Q: What does PET-MAD-S 1.6 (machine-learned potential) give for PdAl2 [Fm-3m] (+6.75% shear, axes [110] and [001])?
A: The lowest optical phonon frequency at Γ (imaginary shown as negative) is 226.6 cm-1.

Task: estimate the PET-MAD-S 1.6 (machine-learned potential) result for Nb2ZnGa5 [Cmmm].
Answer: Voigt–Reuss–Hill shear modulus 84.49 GPa, Young's modulus (Voigt–Reuss–Hill average) 203.2 GPa, polycrystalline Poisson's ratio ν (Hill average) 0.203, longitudinal acoustic velocity (polycrystalline average) 5.322 km s⁻¹, polycrystalline shear wave velocity 3.250 km s⁻¹ and Debye characteristic temperature from elastic data 427.9 K

Q: What does MACE-MPA-0 (machine-learned potential) give for Ti2Au3 [P4/nmm]?
A: The K_0 is 160 GPa.

Task: estimate the r2SCAN meta-GGA result for magnesium orthotitanate [C2/m].
Answer: density 3.286 g/cm^3, average nearest-neighbor distance ⟨d_NN⟩ 1.941 Å, lattice constant a 10.93 Å, length of lattice vector b 3.144 Å, c-axis length 4.981 Å and conventional unit-cell parameter β 108.6 deg
Experiment gives Mg2TiO4 (Fd-3m) a density of 3.53 g/cm³ (298 K).

Task: estimate the r2SCAN meta-GGA result for Ti8PbGe3 [Imm2] (P = 5 GPa).
Answer: volume 15.9 Å³/atom

Task: estimate the DFT (PBEsol) result for Ti4InC2S [P-6m2].
Answer: heat of formation -1.09 eV/atom

Q: What does HISS give for niobium monoselenide [P63/mmc] (remark: without LO-TO splitting)?
A: The highest Γ-point phonon frequency is 247 cm-1.

Task: estimate the HSE06 hybrid DFT result for CoPdNi2 [R3m].
Answer: magnetic moment per atom 1.01 μB per atom

Q: What does r2SCAN meta-GGA give for Ti6Cd2Cu [Fmmm]?
A: The longest Cu–neighbour distance in the first coordination sphere is 3.011 Å.

Q: What does r2SCAN meta-GGA give for Na3LuCl6 [R3]?
A: The lowest optical phonon frequency at Γ (imaginary shown as negative) is 79.20 cm-1.

Task: estimate the r2SCAN meta-GGA result for ordered Mg0.6Zn0.4Te [I-4m2].
Answer: density 4.413 g/cm^3, average nearest-neighbor distance ⟨d_NN⟩ 2.719 Å, lattice constant a 4.460 Å, c-axis length 31.84 Å and average nearest-neighbor distance at the 4-coordinate Mg site 2.784 Å

Q: What does DFT (PBEsol) give for Li2SnSSe2 [Imm2]?
A: The K_0 is 31 GPa.

Task: estimate the rVV10 result for antiperovskite tetracobalt nitride (+1.6% (001) biaxial strain).
Answer: volume 10.8 Å³/atom

Q: What does HSE06 hybrid DFT give for Mn3Fe5 [R32]?
A: The electronic density of states near the Fermi level (within about 0.4 eV) is 0.454 states/eV per atom, the spin polarization P close to the Fermi level is -44.75 %, the ω_max(Γ) of the simulation cell is 337.5 cm-1 and the largest single-site spin moment (m_max) is 4.013 Bohr magnetons.

Q: What does HSE06 hybrid DFT give for alpha-titanium (+1% uniaxial deformation along [11-20], cell otherwise fixed) (remark: without LO-TO splitting)?
A: The highest Γ-point phonon frequency is 179 cm-1.

Q: What does SevenNet-l3i5 (machine-learned potential) give for V2Ru2CoPt3 [Fmmm]?
A: The heat of formation is -0.32 eV/atom.